DFT results

film of MgTi2O5(110) on orthorhombic BiVO4(010) | r²SCAN+rVV10 with HSE06 band edges | valence offset (film less substrate) -0.233 eV | conduction offset (film less substrate) 0.668 eV